Calculated properties

crystal, case, functional, result
bare Ni(111), "etch step CF4(g) → CF3 (on 1 Ni) + F (on 3 Ni) (CF4 breaking its C-F bond), 0.83 nm² cell", r2SCAN+rVV10, F-C separation at the saddle point (bond broken in the reaction) 1.95 Å; lower bound on the imaginary frequency of the transition state 415 cm-1
bare InAs(110) slab, "etch step CH2F2(g) → CH2F (on 1 As) + F (on 1 In) (CH2F2 breaking its C-F bond), cell area 1.57 nm²", r2SCAN+rVV10, scissile F–C bond length in the transition structure 1.91 Å; lower bound on the imaginary frequency of the transition state 463 cm-1